AlSb (F-43m), La on Al's site, neutral, La relaxed off the site, like an interstitial beside a vacancy
functional: DFT-r2SCAN
remark: rough, as an atom is too loosely held to be harmonic
on-site spring constant k_min of lanthanum in the most compliant direction: 1.8 eV/Å²
intermediate principal value of the onsite force-constant tensor Φii of the lanthanum atom: 10.1 eV/Å²
largest eigenvalue of the on-site force-constant matrix of La: 10.1 eV/Å²